cubic Ca₄Po₃Te (Pm3̄m) by LDA -> electron effective mass 0.29 mₑ